DFT results

According to HSE, an atomically thin sheet of ScAgP2S6 (P-31c) (2-layer slab) has a computed electronic band gap of 3.06 eV.